Computed values

Compound & Space group & Method & Result & measured \\
\hline
orthorhombic lanthanum scandium oxide (La$_{2}$Sc$_{2}$O$_{5}$) & Pnma & r2SCAN & density 5.61 g/cc; decomposition energy (negative if stable) 70 meV/atom; cohesive energy 6.83 eV/atom & - \\
orthorhombic titanium beryllium boride (Ti$_{3}$BeB$_{5}$) & Imma & r2SCAN & density 4.27 g/cc; decomposition energy (negative if stable) 17 meV/atom; cohesive energy 6.38 eV/atom; DOS(E$_{F}$) 0.18 per eV per atom & - \\
orthorhombic Mn$_{4}$B$_{4}$H & Pmm2 & r2SCAN & density 6.26 g/cc; decomposition energy (negative if stable) 113 meV/atom; cohesive energy 4.75 eV/atom; DOS(E$_{F}$) 0.29 per eV per atom & - \\
CaCd2Sb2 & P-3m1 & r2SCAN+rVV10 & density 5.94 g/cc; decomposition energy (negative if stable) -56 meV/atom; cohesive energy 2.67 eV/atom & - \\
tetragonal La$_{4}$Se$_{4}$I & I4/m & r2SCAN & density 5.66 g/cc; decomposition energy (negative if stable) 68 meV/atom; cohesive energy 5.14 eV/atom; DOS(E$_{F}$) 0.44 per eV per atom & - \\
rhombohedral barium manganese fluoride (BaMnF$_{6}$) & R-3m & r2SCAN & density 4.62 g/cc; decomposition energy (negative if stable) -197 meV/atom; cohesive energy 4.69 eV/atom & density 4.58 g/cm³ (BaGeF6 type, X-ray density) \\
MnGe2O6 & P42/mnm & r2SCAN+U & density 5.87 g/cc & - \\
orthorhombic hafnium titanium niobium antimonide (HfTi$_{3}$Nb$_{2}$Sb$_{2}$) & Pmm2 & PBEsol & density 8.67 g/cc; decomposition energy (negative if stable) 67 meV/atom; DOS(E$_{F}$) 1.44 per eV per atom & - \\
tetragonal silver copper tantalum selenide (AgCu$_{2}$TaSe$_{4}$) & P-42m & r2SCAN & density 6.08 g/cc; decomposition energy (negative if stable) -7 meV/atom; cohesive energy 4.16 eV/atom & - \\
tetragonal intermetallic LuMgPt$_{2}$Bi$_{2}$ & P-4m2 & r2SCAN+rVV10 & density 12.03 g/cc; decomposition energy (negative if stable) 23 meV/atom; cohesive energy 4.77 eV/atom; DOS(E$_{F}$) 0.32 per eV per atom & - \\
rhombohedral aluminum boride (Al$_{3}$B$_{5}$) & R-3m & r2SCAN & density 3.12 g/cc; decomposition energy (negative if stable) 29 meV/atom; cohesive energy 5.25 eV/atom; DOS(E$_{F}$) 0.13 per eV per atom & - \\
hexagonal gallium tin selenide (Ga$_{2}$SnSe$_{3}$) & P6$_{3}$mc & r2SCAN+rVV10 & density 5.08 g/cc; decomposition energy (negative if stable) 44 meV/atom; cohesive energy 3.51 eV/atom & - \\
ZnPdO2 & P42/mmc & r2SCAN & density 6.92 g/cc; decomposition energy (negative if stable) 60 meV/atom; cohesive energy 3.86 eV/atom & - \\
tetragonal scandium titanium nitride (Sc$_{15}$Ti$_{16}$N$_{32}$) & P-4m2 & r2SCAN & density 4.78 g/cc; cohesive energy 6.58 eV/atom; DOS(E$_{F}$) 0.26 per eV per atom & - \\
Na2BiSbS4 & P-1 & r2SCAN & density 4.40 g/cc; cohesive energy 3.16 eV/atom & - \\
hexagonal molybdenum nickel phosphide (Mo$_{2}$NiP$_{3}$) & P6$_{3}$/mmc & r2SCAN & density 6.92 g/cc; decomposition energy (negative if stable) -2 meV/atom; cohesive energy 5.00 eV/atom; DOS(E$_{F}$) 0.27 per eV per atom & - \\